Simulation summary

compound & symmetry & case & theory & remark & result \\
\hline
Ge5S2Se2Te & R3m, No. 160 & - & LAK & - & computed minimum direct energy gap 0.890 eV \\
B2O6SnTi & R-3, No. 148 & +1.6% biaxial strain in the (11-20) plane, other dimensions held & HSE06 & - & computed energy band gap 3.35 eV \\
PbSe2Te2Zn3 & Cm, No. 8 & - & HSE06 & - & average volume per atom 29.6 Å³/atom \\
AlGa2In3Sb6 & P-4m2, No. 115 & - & PBEsol & - & Voigt–Reuss–Hill shear modulus 22.94 GPa; Young's modulus (Voigt–Reuss–Hill average) 58.92 GPa; elastic stiffness coefficient c11 79.27 GPa; elastic stiffness coefficient c12 23.34 GPa; elastic stiffness coefficient c13 34.69 GPa; elastic stiffness coefficient c33 65.67 GPa \\
AlRh2W & P4/mmm, No. 123 & - & PBEsol & - & formation enthalpy -0.62 eV atom⁻¹ \\
Cu2NiSc3 & Cmmm, No. 65 & -3% biaxial strain in the (001) plane & PET-OMat-S (machine-learned potential) & - & average volume per atom 16.3 Å³/atom \\
CrRu3 & Pm-3m, No. 221 & - & SCAN+rVV10 & - & average volume per atom 12.9 Å³/atom \\
GaMn & P2_13, No. 198 & on the lattice of MnSi & AM05 & - & total magnetic moment per atom 0.86 μ_B/atom \\
bcc SF6 & Im-3m & at 8 GPa & PBEsol+D3(BJ) & without LO-TO splitting & highest phonon wavenumber at q = 0 (without LO–TO splitting) 898 1/cm \\
titanium(IV) phosphide & Pnma, No. 62 & - & r2SCAN & - & average volume per atom 16.3 Å³/atom \\
Ca2HSb & P4/nmm, No. 129 & - & PET-MAD-S 1.6 (machine-learned potential) & - & average volume per atom 22.8 Å³/atom \\
InLi5O4 & C2/m, No. 12 & - & r2SCAN+D3(BJ) & - & electron effective mass 0.56 m₀ \\
Al2In3Zr3 & P-62m, No. 189 & on the lattice of Ti3In3Al2 & HSE06 & - & computed energy band gap 0.00 eV \\
Mg2Pt3Zn3 & Amm2, No. 38 & - & PBEsol & without LO-TO splitting & highest phonon wavenumber at q = 0 (without LO–TO splitting) 347 1/cm \\
AlAsC2Zr4 & P-6m2, No. 187 & on the lattice of Zr4SnC2As & PBEsol & - & density of states within about 0.2 eV of the Fermi energy 0.504 states/eV per atom \\
NiAu2In & P4/mmm & - & HSEsol & - & density of states within about 0.2 eV of the Fermi energy 0.415 states/eV per atom; ⟨v_F⟩ 7.320 10⁵ m/s \\